{"compound": "Si–Br bond cleavage by F⁻ in Si(SiH3)3–Br (a cluster model of halogen-etched silicon) in aqueous solution", "system": "associative attack at 1 molar etchant, with 4 more water molecules included explicitly", "method": "ωB97M-V/SMD//B3LYP-D4", "remark": "this method missed its lab check; rough, as its top isn't a saddle", "gas-phase electronic part of the Gibbs energy barrier at 25 °C [kJ/mol]": -66.6, "continuum solvation part of the Gibbs energy barrier at 25 °C [kJ/mol]": 34.1, "zero-point part of the Gibbs energy barrier at 25 °C [kJ/mol]": 4.0, "thermal enthalpy part of the Gibbs energy barrier at 25 °C [kJ/mol]": 4.1, "entropic (-TΔS) part of the Gibbs energy barrier at 25 °C [kJ/mol]": 46.6}
{"compound": "OH⁻-mediated Si–Ge bond scission in the SiGe model cluster SiF3-Ge(SiH3)3 in water", "system": "associative attack at 1 molar etchant, with 3 more water molecules included explicitly", "method": "ωB97M-V/SMD//B3LYP-D4", "remark": "this method missed its lab check; rough, as its top isn't a saddle; ωB97M-V's barriers for Ge and SiGe are far above those from measured etch rates", "gas-phase electronic part of the Gibbs energy barrier at 25 °C [kJ/mol]": -47.6, "continuum solvation part of the Gibbs energy barrier at 25 °C [kJ/mol]": 19.8, "zero-point part of the Gibbs energy barrier at 25 °C [kJ/mol]": 6.4, "thermal enthalpy part of the Gibbs energy barrier at 25 °C [kJ/mol]": -0.1, "entropic (-TΔS) part of the Gibbs energy barrier at 25 °C [kJ/mol]": 55.0}